First-principles data

HgC4N2H4Cl2 (space group C2/m) by r²SCAN+rVV10 -> in-plane conduction-band effective mass 2.4 mₑ, n-type DOS effective mass 1.9 mₑ, effective density of states in the conduction band at room temperature 6.4e+19 cm⁻³, splitting between the lowest and second-lowest conduction bands 1.07 eV, hole effective mass m_h* 1.7 mₑ, hole effective mass parallel to the layers 1.3 mₑ